Crystal & System & Theory & Remark & log10 of the net rate per site in s⁻¹ at 150 °C, ignoring competing reactions & log10 of the net rate per site in s⁻¹ at 250 °C, ignoring competing reactions & log10 of the net rate per site in s⁻¹ at 350 °C, ignoring competing reactions \\
\hline
methylated amorphous SiO2 (a model of SiOCH), with 2.8 Si-CH3 and 1.4 OH per nm² & reaction O-[C3H9Si]* + Ni(dmap)2 → O-Ni(dmap)* + [C3H9Si]dmap (Ni(dmap)2 = bis(1-dimethylamino-2-propoxo)nickel) at a full inhibitor layer of (dimethylamino)trimethylsilane (bound by SiMe3(NMe2) + H* → SiC3H9* + C2H7N; 0.7 per nm²), 1.45 nm² cell, gas at 10 Pa & transition-state theory on rev-vdW-DF2//r²SCAN+rVV10 & not checked against measurements; an unconfirmed saddle; one patch of a glass that a learned potential made; the separated products may be too high; the slab may have a lower form; with estimated vibrations & -20.0 & -16.5 & -14.0 \\